Task: estimate the RPBE on r2SCAN geometries result for solute Li atoms in TiB$_2$ [P6/mmm] (chemical-potential range limited by precipitation of the pure elements or by vacancies forming spontaneously, without other compounds as competing phases) (remark: not checked against measurements; may not be converged with the cell's size; this route is in doubt).
Answer: activation energy for interstitial diffusion at equilibrium under Ti-rich conditions, referenced to the most stable site 3.64 eV and activation energy for interstitial diffusion at equilibrium under B-rich conditions, referenced to the most stable site 6.75 eV

Task: estimate the rev-vdW-DF2 result for MoCp2Cl2 adsorbed on Mo(110) precovered with 5.7 CH3 per nm² (supercell area of 1.75 nm²) (remark: this method missed its lab check on clean surfaces; an adsorbed state may be short-lived).
Answer: ΔE$_{ads}$ (negative for stable adsorption) -1.08 eV

Q: What does rev-vdW-DF2 give for the reaction Al(CH3)2Cl* → Al(CH3)Cl* + CH3* on Al/Ni-terminated NiAl(110) precovered with 2.4 dmap per nm² (1.64 nm² cell, dmap: 1-dimethylamino-2-propoxide) (remark: this method missed its lab check on clean surfaces' barriers; the layer has a lower arrangement that the search missed; the barrier may be too high, as the path starts above the reactants' lowest state; the layer rearranges into a higher form than its reference, and a lower one may exist)?
A: The E$_{TS}$ − E$_{IS}$, with the adsorbed reactant as initial state is 0.33 eV.

Task: estimate the optB88-vdW on rev-vdW-DF2 geometries result for an ordered monolayer of the phosphonic acid C8H19O3P (R-PO(OH)2 → RPO3H* + H*, R = octyl, H* on a surface anion) on pristine (001) facet of monoclinic-phase ZrO$_2$ (packing density 2.48 molecules/nm², 2 per supercell) (remark: not checked against measurements; the surface may rebuild to a lower form; protons moved, so the layer isn't quite the equation's product; includes a rearrangement of the surface).
Answer: grafting energy per molecule from the vapour onto the ungrafted surface (favourable when negative) -4.40 eV

Task: estimate the r2SCAN on r2SCAN+rVV10 geometries result for a surface Hf atom (bonded to 6 O, and to O of the adsorbate; 3.3 Å below the adsorbate-free surface's top heavy atom) beside intact adsorbed Co(CO)3(NO) on amorphous HfO$_2$ surface with OH at an areal density of 6.7 nm⁻² (θ = 0.84 nm⁻²) (remark: one small patch, and a learned potential made the glass).
Answer: Hf Bader charge (ground state) 2.62 e

Task: estimate the rev-vdW-DF2 result for dissociation of adsorbed WCl$_5$ into WCl$_4$* and Cl* on Si-terminated WSi$_2$(112) (tetragonal phase) bearing 4.8 CH$_3$ per nm² (supercell area of 1.24 nm²) (remark: this method missed its lab check on clean surfaces' barriers; an adsorbed state may be short-lived; the surface itself rearranges; the layer rearranges into a higher form than its reference, and a lower one may exist; getting through the layer probably has a higher barrier).
Answer: E$_{TS}$ − E$_{IS}$, with the adsorbed reactant as initial state 0.81 eV

Q: What does DFT (r2SCAN) give for an interstitial H atom near the interface of In$_{0.5}$Ga$_{0.5}$P strained in-plane to GaAs(001) (7.1 Å into the GaAs from interface 1, bonded to 1 As + 1 Ga at charge +1, bonded to 1 Ga at charge -1, Fermi level at the VBM of GaAs, against H2 molecules) (remark: one site in one model; not checked against measurements)?
A: The defect formation energy E$_f$ for q = +1 is 0.99 eV, the defect formation energy E$_f$ for q = 0 is 1.94 eV and the defect formation energy E$_f$ for q = -1 is 2.18 eV.

Task: estimate the r2SCAN with half a core hole result for an O atom (neighbours Ga at 1.84 Å (which has 4 O), Zn at 2.01 Å (4 O), In at 2.11 Å (6 O), In at 2.59 Å (7 O)) in amorphous In-Ga-Zn-O (In:Ga:Zn = 1:2:1) (melt-quench model no. 7, without defects, 1 eV smearing, energy calibration from the experimental ZnO peak position) (remark: such values missed their lab check; a learned potential made the glass).
Answer: leading-edge position of the O K-edge XAS at σ$_{abs}$ = 0.25 Mb 532.39 eV, intensity-weighted mean energy of the O K-edge absorption (528–548 eV) 538.77 eV, photon energy of the 1st of 2 absorption maxima at the oxygen K edge 534.5 eV and E$_{peak}$ (O K-edge XAS, 2nd of 2 peaks) 537.8 eV

Q: What does LAK on r2SCAN geometries give for an In atom (neighbours O at 2.07, 2.12, 2.15, 2.16 and 2.44 Å; H at 2.07 Å; nearest metal Zn at 3.00 Å; 2.07 Å from the defect) at an O vacancy with one H 2.3 Å away (charge 0; as H on metal; the missing O was bonded to 2 In and 1 Ga; the metals nearest to the vacant site are Ga at 1.7 Å, In at 1.8 Å, In at 2.5 Å, Ga at 2.9 Å and Zn at 3.1 Å) in amorphous In-Ga-Zn oxide (In:Ga:Zn = 2:3:1) (remark: a learned potential made the glass; this form is never the stable one in HSE06)?
A: The s-projected atomic spin population (PAW sphere) is 0.010 electrons, the p component of the local spin magnetization in the PAW sphere is 0.018 electrons and the d-projected spin population within the atomic PAW sphere is 0.009 electrons.

Task: estimate the transition-state theory on r2SCAN+rVV10 result for one Pd adatom at the A step of Cu(111), the step with a square microfacet (remark: this method missed its lab check on barriers; the prefactor is assumed, and may be tenfold off).
Answer: interlayer mass-transport rate per path, exchange mechanism, downward, at 25 °C 4.5e+07 s⁻¹, interlayer mass-transport rate per path, exchange mechanism, downward, at 100 °C 3.8e+08 s⁻¹, interlayer mass-transport rate per path, exchange mechanism, downward, at 250 °C 4.3e+09 s⁻¹ and interlayer mass-transport rate per path, exchange mechanism, downward, at 400 °C 1.7e+10 s⁻¹

Q: What does DFT (PBEsol) give for the band of the symmetric In-O stretch of OH bonded to In and Zr (mixed with the Zr-O stretch of OH bonded to In and Zr; antisymmetric Zn-O stretch of O bonded to two Zn and Zr; one mode per cell) at the reacting site after the step O-ZrCl3* + H2O → O-ZrCl2(OH)* + HCl (earlier: ZrCl4 binds at O-H and loses Cl as HCl) on amorphous InGaZnO4 with 6.9 OH per nm² (1.2 nm² cell) (remark: such values missed their lab check in r2SCAN+rVV10; one small patch, and a learned potential made the glass; other bonds also changed, which the equation doesn't show; the product may have lower forms; less sure, as it couples to atoms that were held)?
A: The harmonic frequency ω is 443 cm⁻¹.

Task: estimate the harmonic transition-state theory on rev-vdW-DF2 result for the splitting of surface-bound ScI$_3$ into surface-bound ScI$_2$ and I on the Al/Sc-terminated (111) face of Al$_3$Sc already carrying 3.4 CH$_3$CH(CH$_2$)CH$_3$ adsorbates per square nanometer (supercell area of 1.16 nm²) (remark: this method missed its lab check on clean surfaces' barriers; the barrier may be too high, as the path starts above the reactants' lowest state; the saddle has no imaginary mode on a rigid slab; the layer rearranges into a higher form than its reference, and a lower one may exist; any barrier to entering the layer is left out; may be too fast, as any rise to the separated fragments isn't counted).
Answer: log10 of the reactive sticking coefficient at 300 °C, neglecting site blocking by the layer -0.4